3C-SiC (space group F-43m) doped with 1.8×10²¹ cm⁻³ Bi occupying 3.7% of the C sites, non-SOC calculation, ordered array of neutral impurities, host at its undoped r2SCAN lattice constants by TASK on r²SCAN geometries (remark: not checked against measurements; the valence band edge is ill-defined) => calculated mean energy of the Bi p level in the gap (above the valence band edge) 0.62 eV, calculated bottom of the Bi p level in the gap (above the valence band edge) 0.13 eV, calculated top of the Bi p level in the gap (above the valence band edge) 1.06 eV, occupancy of the Bi p level in the band gap 100 %, share on Bi of the Bi p level in the gap 31 %